Computed values

| compound | space group | system | functional | remark | result |
|---|---|---|---|---|---|
| aqueous cleavage of the Si-O bond of Si(CH3)3-OSi(OH)3 (a cluster model of a silylated oxide or low-k film) by water (helped by H2SO4) | - | extra explicit H2O: 3, etchant: 1 mol/L, preassociated, pathway: direct, no adduct | ωB97M-V/SMD//B3LYP-D4 | this method missed its lab check | electronic energy of the reactant complex relative to the separated reactants -52.8 kJ/mol; electronic energy of the transition state relative to the separated reactants (Si-O forms, Si-O breaks and H transfer) 21.3 kJ/mol; electronic energy of the product complex relative to the separated reactants -36.5 kJ/mol |
| initially bare Mo(110), then modified (added Br: 4.8 per nm²) | - | recoil ejection of Br from the surface, kick along the outward normal to the Br atom, which has 3 Br-Mo bonds to the surface and is outermost, 0.84 nm² cell at 0 K | DFT-r2SCAN | - | mean length of its Br-Mo bonds to the surface (before the kick) 2.71 Å; Bader charge of the kicked Br (before the kick) -0.53 e; mean Bader charge of the Mo bonded to it (before the kick) 0.12 e |
| w-GaN with a 180° domain wall on (10-10) | - | IDB* (zigzag) inversion domain wall, biaxial strain +1% normal to the polar axis | r²SCAN+rVV10 | not checked against measurements; small changes of the gap are unreliable | calculated band gap (of a single domain, on the supercell's k-mesh) 2.26 eV; calculated band gap (with the walls, on the supercell's k-mesh) 2.23 eV; valence band edge relative to a single domain's 0.05 eV; conduction band edge relative to a single domain's 0.02 eV |
| gas-phase dissociative electron attachment e⁻ + SiMe3(OiPr) → SiMe3⁻ + OiPr | - | - | PBE0-D3(BJ)//ωB97X-D3(BJ) | not checked against measurements | thermochemical threshold energy at 0 K 4.11 eV |
| gas-phase reaction AlEt3(NH2Me) → AlEt3 + MeNH2 | - | - | CCSD(T)//PBE0-D3(BJ) | - | bond dissociation enthalpy at 298 K 116.3 kJ/mol |
| BuOH adsorbed on amorphous SiO2 with 2.1 OSiMe3 and 2.1 OH per nm² | - | molecularly adsorbed at 0.69 per nm² | rev-vdW-DF2//r²SCAN+rVV10 | not checked against measurements; distant slab atoms move, so it may depend on the cell's size; one small patch, and a learned potential made the glass; the surface is metastable, as it has a lower form | adsorption energy (negative if bound) -0.84 eV |
| substitutional S at the Mo site in a freestanding 2H-MoS₂ monolayer under a tensile biaxial strain of 4% | - | - | r²SCAN+rVV10 with spin–orbit coupling | such values missed their lab check | transition level above valence band (+1/0) -0.38 eV; transition level below conduction band (+1/0) 1.26 eV; transition level relative to the vacuum level (+1/0) -6.28 eV; transition level above valence band (0/-1) 0.99 eV; transition level below conduction band (0/-1) -0.11 eV; transition level relative to the vacuum level (0/-1) -4.91 eV |
| gaseous NbOBr | - | name: bromooxoniobium | PBE0-D3(BJ)//ωB97X-D3(BJ) | the singlet is spin-contaminated, so the true gap is probably about twice this | electronic energy of the singlet relative to the triplet 0.30 eV |
| wurtzite AlN | P6₃mc, no. 186 | Ni_Al, charge q = 0, 2S = 3, n_def = 1×10²⁰ cm⁻³ | HSE06 (partly with r²SCAN force constants) + T-matrix and Boltzmann transport | the same calculation in r2SCAN missed its lab check; leaves out scattering by the defect's spin or reorientation | mean phonon-defect scattering rate from the force-constant change alone (2 THz) 0.052 ns⁻¹; mean phonon-defect scattering rate from the force-constant change alone (3 THz) 0.25 ns⁻¹; mean phonon-defect scattering rate from the force-constant change alone (4 THz) 0.75 ns⁻¹; mean phonon-defect scattering rate from the force-constant change alone (6 THz) 4.7 ns⁻¹; mean phonon-defect scattering rate from the force-constant change alone (8 THz) 26 ns⁻¹; mean phonon-defect scattering rate from the force-constant change alone (12 THz) 24 ns⁻¹ |
| fluorinated m-HfO₂(-111) slab with 18.3 F atoms per nm² of surface | - | O atom (bonded to H and C; donating an H bond to F) of intact adsorbed acetylacetone (enol), at a coverage of 0.76/nm² | r²SCAN ΔSCF on r²SCAN+rVV10 geometries | not checked against measurements; the surface is metastable, as it has a lower form; a bond of the surface opens | core-level O 1s binding-energy shift (relative to O bonded to H and C in gaseous Hacac) 2.22 eV; initial-state part of the O 1s shift (relative to O bonded to H and C in gaseous Hacac) 3.25 eV; final-state (screening) part of the O 1s shift (relative to O bonded to H and C in gaseous Hacac) -1.03 eV |
| gas-phase ligand exchange between RhCl(CO)₂ and AlH(CH₃)₂ to form RhH(CO)₂ and Al(CH₃)₂Cl | - | - | ωB97X-D3(BJ) | - | Rh-Cl distance (reacting bond in the first reactant) 2.24 Å; Rh-Cl Mayer bond order (reacting bond in the first reactant) 0.84; Hirshfeld charge on the Rh in the first reactant 0.27 e; Al-H distance (reacting bond in the second reactant) 1.59 Å; Al-H Mayer bond order (reacting bond in the second reactant) 0.94; Hirshfeld charge on the Al in the second reactant 0.55 e |
| one Co adatom on free-standing monolayer h-BN with a Stone-Wales defect | - | transition-state structure for through-plane migration across the sheet | r²SCAN+rVV10 | the atom heals the defect | height above the sheet's mid-plane -2.25 Å; Bader charge of Co 0.23 e; Hirshfeld moment of Co 2.94 μB; net spin moment 3 μB; shortest Co-N distance 1.91 Å; deformation energy of the sheet 0.63 eV |
| H interstitial near the nitrided SiO₂/4H-SiC interface on the polar faces | - | 1.0 Å into the amorphous SiO2 from interface 2, the C face, (000-1), of 4H-SiC against nitrided SiO2, bonded to 1 O at charge +1, bonded to 1 O at charge -1, Fermi level at the VBM of 4H-SiC, against H2 molecules | DFT-r2SCAN | one site in one model; not checked against measurements | formation energy (charge +1) -0.46 eV |
| transition state of the gas-phase reaction CoCp(CO) + SiF(OH)(OSiH3)2 → CoH(OSiF(OSiH3)2)Cp(CO) | - | triplet path; second reactant: a molecular model of a silanol beside a fluoride; surface modeled: silica | ωB97X-D3(BJ) | - | magnitude of the imaginary frequency 979 cm-1; total Hirshfeld charge on the first reactant's atoms 0.28 e; net spin population on the first reactant's atoms 2.02 |
| CaGa₄ | I4/mmm, no. 139 | geometry optimized at the r²SCAN level | HSE06 + Boltzmann transport with a constant relaxation time | the same calculation in r2SCAN missed its lab check on Hall coefficients for a constant mean free path; so anisotropic that a polycrystal's value can lie far from the mean | ordinary weak-field Hall coefficient at 295 K (negative if electron-like) (field along a) 2.28 ×10⁻¹⁰ m³/C; ordinary weak-field Hall coefficient at 295 K (negative if electron-like) (field along c) 4.37 ×10⁻¹⁰ m³/C; ordinary weak-field Hall coefficient at 295 K (negative if electron-like) (averaged over directions) 2.98 ×10⁻¹⁰ m³/C |
| O-deficient site (V_O) with 2 F added, close to the a-HfO₂/a-InGaZnO₄ interface | - | in the amorphous InGaZnO₄, 0.8 Å away from interface 1 | HISS | one site in one model; a nearby site is lower; a lower state of another sort isn't counted; includes a wider rearrangement of the stack; a lower structure may be missing; not checked against measurements | passivation reaction energy (negative if exothermic) exchanging atoms with F2 molecules (Fermi level at mid-gap of amorphous InGaZnO4) -4.56 eV; passivation reaction energy (negative if exothermic) from 2 HF, releasing H2 (Fermi level at mid-gap of amorphous InGaZnO4) 1.52 eV |